Calculated properties

| formula | space group | system | method | ionization potential [eV] |
|---|---|---|---|---|
| FrLuSe2 | R-3m | (11-20) surface, 6.2 Å film | DFT (PBEsol) | 3.8 |